First-principles data

compound	symmetry	case	method	remark	result
tetragonal titanium(I) fluoride	P4_2/mmc, tetragonal	at 10 GPa	LDA	-	density of electronic states g(E) within roughly 0.2 eV on either side of the Fermi level 0.996 states/eV per atom; mean Fermi speed 2.657 10⁵ m/s
hexagonal MoCoGe	P-62m, hexagonal	-	LDA	-	density of electronic states g(E) within roughly 0.2 eV on either side of the Fermi level 1.379 states/eV per atom; spin polarisation in the vicinity of the Fermi level -10.24 %; largest on-site spin moment 0.352 μB
hexagonal SnMoSe4	P-6m2, hexagonal	on the lattice of SnMoS4	LDA (VWN)	-	density of electronic states g(E) within roughly 0.2 eV on either side of the Fermi level 0.405 states/eV per atom
monoclinic elemental selenium	C2/m, monoclinic	at 4.5 GPa	r2SCAN	doubtful	density of electronic states g(E) within roughly 0.2 eV on either side of the Fermi level 0.114 states/eV per atom
iron dibromide	-	freestanding sheet	PBEsol	-	density of electronic states g(E) within roughly 0.2 eV on either side of the Fermi level 0.868 states/eV per atom; spin polarisation in the vicinity of the Fermi level -100 %; largest on-site spin moment 3.450 μB
orthorhombic GaBNSb	Pmm2, orthorhombic	-	PBEsol	-	density of electronic states g(E) within roughly 0.2 eV on either side of the Fermi level 0.182 states/eV per atom; mean Fermi speed 8.479 10⁵ m/s
monoclinic Cu4Al3	C2/m, monoclinic	-2% biaxial strain in the (001) plane	LDA	-	density of electronic states g(E) within roughly 0.2 eV on either side of the Fermi level 0.251 states/eV per atom
Sn3As2	Pn-3m	-	r2SCAN	doubtful: the k-mesh, or the interpolation on it, may be too coarse	density of electronic states g(E) within roughly 0.2 eV on either side of the Fermi level 0.267 states/eV per atom
tetragonal CrTiN2	P4/mmm, tetragonal	+1.2% uniaxial strain along [001]	PBEsol	-	density of electronic states g(E) within roughly 0.2 eV on either side of the Fermi level 0.399 states/eV per atom; mean Fermi speed 4.933 10⁵ m/s; spin polarisation in the vicinity of the Fermi level 3.36 %; largest on-site spin moment 2.309 μB; strain energy 2.260 meV atom⁻¹; uniaxial stress σ (positive in tension) 6.748 GPa
rhombohedral RuNbN2	R-3m, rhombohedral	-	LDA	-	density of electronic states g(E) within roughly 0.2 eV on either side of the Fermi level 0.411 states/eV per atom; mean Fermi speed 5.728 10⁵ m/s
trigonal InAlAsSb	P3m1, trigonal	-	PBEsol+D3	doubtful	density of electronic states g(E) within roughly 0.2 eV on either side of the Fermi level 0.036 states/eV per atom
BaSrIrO4	I4mm	-	PBEsol	-	density of electronic states g(E) within roughly 0.2 eV on either side of the Fermi level 0.533 states/eV per atom
rhombohedral CdAuAlSe4	R3m, rhombohedral	-	PBE	-	density of electronic states g(E) within roughly 0.2 eV on either side of the Fermi level 0.391 states/eV per atom
rock-salt HfN	Fm-3m	at 8 GPa	PBEsol+SOC	-	density of electronic states g(E) within roughly 0.2 eV on either side of the Fermi level 0.288 states/eV per atom; mean Fermi speed 11.12 10⁵ m/s
cubic Mn3RhN	Pm-3m, cubic	+2.4% biaxial strain in the (001) plane	r2SCAN	doubtful	density of electronic states g(E) within roughly 0.2 eV on either side of the Fermi level 1.363 states/eV per atom
trigonal GaAl3As4	P-3m1, trigonal	-1.2% biaxial strain in the (11-20) plane	RPBE	-	density of electronic states g(E) within roughly 0.2 eV on either side of the Fermi level 0.283 states/eV per atom
trigonal Zr2Si3C3Sn2	P3m1, trigonal	at 2 GPa	optB88-vdW	-	density of electronic states g(E) within roughly 0.2 eV on either side of the Fermi level 0.539 states/eV per atom
Hf2Zr3N5	C2/m	-2.4% biaxial strain in the (010) plane	PBEsol	-	density of electronic states g(E) within roughly 0.2 eV on either side of the Fermi level 0.306 states/eV per atom; strain energy 23.56 meV atom⁻¹; average in-plane stress (tensile positive) -13.95 GPa
hexagonal LiIn3	P6_3/mmc, hexagonal	-	PBE	doubtful	density of electronic states g(E) within roughly 0.2 eV on either side of the Fermi level 0.369 states/eV per atom
bcc titanium	-	-	r2SCAN	-	density of electronic states g(E) within roughly 0.2 eV on either side of the Fermi level 2.216 states/eV per atom; mean Fermi speed 2.954 10⁵ m/s
WNbS4	-	freestanding sheet	PBE	-	density of electronic states g(E) within roughly 0.2 eV on either side of the Fermi level 0.452 states/eV per atom
Si2CGe	Pmn21	-	vdW-DF-cx	-	density of electronic states g(E) within roughly 0.2 eV on either side of the Fermi level 0.125 states/eV per atom
Ag	C2/m	+2.4% biaxial strain in the (001) plane, other dimensions held	rVV10	-	density of electronic states g(E) within roughly 0.2 eV on either side of the Fermi level 0.287 states/eV per atom; mean Fermi speed 13.69 10⁵ m/s; strain energy 11.54 meV atom⁻¹; average in-plane stress (tensile positive) 3.984 GPa
tetragonal TiNb2N3	I4/mmm, tetragonal	+1% uniaxial strain along [110]	PBE	-	density of electronic states g(E) within roughly 0.2 eV on either side of the Fermi level 0.481 states/eV per atom; strain energy 1.901 meV atom⁻¹; uniaxial stress σ (positive in tension) 5.924 GPa